1. Cd19Hg20Au8Pd14S14 in P-4m2, tetragonal: r²SCAN+rVV10 E_form -0.38 eV per atom